DFT results

MACE-MPA-0 (machine-learned potential) predicts that Ga4C (R-3m) (+0.5% biaxial strain in the (0001) plane) has a total energy per atom referenced to zero strain of 0.169 meV/atom and a half-trace of the in-plane stress tensor (compression negative) of 0.282 GPa. MACE-MPA-0 (machine-learned potential) predicts that intermetallic IrAgCuAl9 (P4mm) (+0.75% (001) biaxial strain) has a total energy per atom referenced to zero strain of 0.752 meV/atom and a half-trace of the in-plane stress tensor (compression negative) of 1.039 GPa. DFT (r2SCAN) gives the tin germanide SnGe9 (Imm2) (-2% (100) biaxial strain) a total energy per atom referenced to zero strain of 10.30 meV/atom and a half-trace of the in-plane stress tensor (compression negative) of -3.352 GPa. DFT-PBEsol predicts that Ge2SnSiO8 (P1) (-2.25% biaxial strain in the (001) plane, other dimensions held) has a total energy per atom referenced to zero strain of 3.101 meV/atom and a half-trace of the in-plane stress tensor (compression negative) of -1.331 GPa. PET-OMAD-S (machine-learned potential) gives Y2Sc4InN7 (Cm) (-1.5% uniaxial strain along [100]) a total energy per atom referenced to zero strain of 2.483 meV/atom and an applied uniaxial stress (σ > 0 for tension) of -4.465 GPa. DFT-PBE predicts that GeSiO4 (Cc) (-0.8% (001) biaxial strain) has a total energy per atom referenced to zero strain of 0.588 meV/atom and a half-trace of the in-plane stress tensor (compression negative) of -0.568 GPa. DFT (LDA) predicts that chalcopyrite CuInSe2 (I-42d) (+2.4% biaxial strain in the (100) plane, other dimensions held) has a total energy per atom referenced to zero strain of 11.61 meV/atom and a half-trace of the in-plane stress tensor (compression negative) of 3.056 GPa. DFT-PBE predicts that a 2D form of Sn2SiGeSe8 (both in-plane lattice constants changed by +4.8%) has a total energy per atom referenced to zero strain of 43.60 meV/atom and an average in-plane stress (tensile positive) of 3.247 N/m. DFT-PBEsol predicts that the sodium scandium fluoride Na3ScF6 (P2_1/c) (-1% (001) biaxial strain) has a total energy per atom referenced to zero strain of 1.128 meV/atom and a half-trace of the in-plane stress tensor (compression negative) of -0.977 GPa. DFT-PBEsol predicts that the magnesium cadmium zinc oxide Mg2CdZn3O6 (R3) (uniaxial [0001] strain of +2.4%, laterally clamped) has a total energy per atom referenced to zero strain of 3.744 meV/atom and an applied uniaxial stress (σ > 0 for tension) of 4.059 GPa. MACE-MPA-0 (machine-learned potential) gives PbF2 (Fm-3m) (+1.5% shear strain between [110] and [001]) a total energy per atom referenced to zero strain of 0.278 meV/atom and a shear stress component of 0.330 GPa. RPBE gives the potassium sodium iodide KNaI2 (R-3m) (+3% (0001) biaxial strain) a total energy per atom referenced to zero strain of 4.075 meV/atom and a half-trace of the in-plane stress tensor (compression negative) of 0.492 GPa.